First-principles data

When ordered Y2Ge0.5Si0.5Te [P2/m] is calculated with r²SCAN+rVV10, the E_f is -1.37 eV/atom.